Calculated properties

Within HSE06 hybrid DFT, Co1 Fe1 Ge1 Ru1 (space group P3m1, trigonal) (ordering with P3m1 symmetry, 67% of pairs unlike) is found to have an electronic density of states near the Fermi level (within about 0.4 eV) of 0.180 states/eV per atom, a spin polarization near E_F of 77.28 % and a largest single-site spin moment (m_max) of 3.394 μB.
Mo3 Se7 Ta1 Te1 (space group P3m1, trigonal) was studied in rev-vdW-DF2, where its electronic density of states near the Fermi level (within about 0.4 eV) equals 0.259 states/eV per atom.
B1 Hf1 Zr1 (space group C2/m, monoclinic) was studied in optB88-vdW, where its electronic density of states near the Fermi level (within about 0.4 eV) equals 0.614 states/eV per atom.
Within DFT (PBEsol), C1 Cr1 N2 V2 (space group Fmmm, orthorhombic) (ε_biax = -1% in the (001) plane) is found to have an electronic density of states near the Fermi level (within about 0.4 eV) of 0.750 states/eV per atom, a largest single-site spin moment (m_max) of 1.089 μB, a ΔE vs. the undeformed cell of 4.193 meV atom⁻¹ and an average in-plane normal stress (+ tensile, − compressive) of -7.610 GPa.
Within DFT-LDA, Ba1 Nb3 O8 (space group C2/m, monoclinic) is found to have an electronic density of states near the Fermi level (within about 0.4 eV) of 0.437 states/eV per atom.
MoTe₂ (molybdenum(IV) telluride) (space group P2₁/m, monoclinic) (external pressure of 1 GPa) was studied in optPBE-vdW, where its electronic density of states near the Fermi level (within about 0.4 eV) equals 0.381 states/eV per atom.
Within r2SCAN meta-GGA, C2HgN2Te2 (space group Cmce) is found to have an electronic density of states near the Fermi level (within about 0.4 eV) of 0.344 states/eV per atom.
Ba3 Co1 O9 V2 (space group P-3m1, trigonal) (using the Ba₃CoNb₂O₉ cell parameters) was studied in DFT (PBEsol), where its electronic density of states near the Fermi level (within about 0.4 eV) equals 0.229 states/eV per atom, its spin polarization near E_F equals -94.85 % and its largest single-site spin moment (m_max) equals 2.567 μB.
Ti4ZnCd (space group Pmmn) was studied in DFT (PBEsol), where its electronic density of states near the Fermi level (within about 0.4 eV) equals 0.855 states/eV per atom.
Within r2SCAN meta-GGA, Co1 Fe1 Ge4 Y2 (space group C2, monoclinic) (ε_biax = +0.75% in the (001) plane) is found to have an electronic density of states near the Fermi level (within about 0.4 eV) of 0.678 states/eV per atom, a ΔE vs. the undeformed cell of 0.890 meV atom⁻¹ and an average in-plane normal stress (+ tensile, − compressive) of 1.094 GPa.
Pt5 S1 Se8 Te1 (space group P3m1, trigonal) (+2.25% equibiaxial strain in (0001), other strain components zero) was studied in GFN1-xTB (tight binding), where its electronic density of states near the Fermi level (within about 0.4 eV) equals 0.326 states/eV per atom.
Al5 Co1 Nb1 Ru5 (space group I-4m2, tetragonal) (external pressure of 6 GPa) was studied in rev-vdW-DF2, where its electronic density of states near the Fermi level (within about 0.4 eV) equals 0.561 states/eV per atom.
Within DFT (PBEsol), MnAg3Se4 (space group I-42m) (spins alternating (101) planes) is found to have an electronic density of states near the Fermi level (within about 0.4 eV) of 0.492 states/eV per atom, a largest single-site spin moment (m_max) of 2.222 μB and an energy relative to the FM-initialized state of 40.70 meV per Mn atom.
Within DFT-LDA, NaLi5Se6 (space group R32) is found to have an electronic density of states near the Fermi level (within about 0.4 eV) of 0.326 states/eV per atom.
Within r2SCAN meta-GGA, Co4 Cu1 Ni1 Ru6 (space group P3m1, trigonal) is found to have an electronic density of states near the Fermi level (within about 0.4 eV) of 0.824 states/eV per atom, a spin polarization near E_F of -29.62 % and a largest single-site spin moment (m_max) of 2.019 μB.
Within r2SCAN meta-GGA, CaPb2Nb3O9 (space group P-3m1) is found to have an electronic density of states near the Fermi level (within about 0.4 eV) of 0.343 states/eV per atom.
Cr3 Hf2 N6 Nb1 (space group P3m1, trigonal) was studied in HSE06 hybrid DFT, where its electronic density of states near the Fermi level (within about 0.4 eV) equals 0.191 states/eV per atom, its spin polarization near E_F equals -19.54 % and its largest single-site spin moment (m_max) equals 2.784 μB.
Within MS-PBEl, triclinic cupric tungstate (space group P-1, triclinic) (ε_biax = +2.4% in the (001) plane) is found to have an electronic density of states near the Fermi level (within about 0.4 eV) of 0.352 states/eV per atom.
Within DFT (PBEsol), Hf5ZrMnZn5 (space group Imm2) is found to have an electronic density of states near the Fermi level (within about 0.4 eV) of 0.503 states/eV per atom.
Within rMGGAC, Ni1 Rb1 Se2 (space group C2/c, monoclinic) is found to have an electronic density of states near the Fermi level (within about 0.4 eV) of 0.643 states/eV per atom.
Within r2SCAN meta-GGA, Ge1 Pt1 Si1 Zr2 (space group I4/m, tetragonal) is found to have an electronic density of states near the Fermi level (within about 0.4 eV) of 0.427 states/eV per atom.
Within HISS+SOC, CSe2 (space group P-3m1) is found to have an electronic density of states near the Fermi level (within about 0.4 eV) of 0.462 states/eV per atom.
Within DFT (PBEsol), Ir3 Ta1 (space group Pmmn, orthorhombic) is found to have an electronic density of states near the Fermi level (within about 0.4 eV) of 0.606 states/eV per atom, a G_H of 198.4 GPa, a Hill Young's modulus E_H of 500.6 GPa, a frequency of the highest optical mode at Γ in the computed cell of 197.9 cm⁻¹, a Poisson's ratio from the Hill-averaged bulk and shear moduli of 0.262 and a longitudinal wave speed c_L in a polycrystal of 5.360 km/s.
Within WC, ordered Ta₀.₂₅Nb₀.₇₅As (space group P2₁/m, monoclinic) (external pressure of 3 GPa) is found to have an electronic density of states near the Fermi level (within about 0.4 eV) of 0.534 states/eV per atom.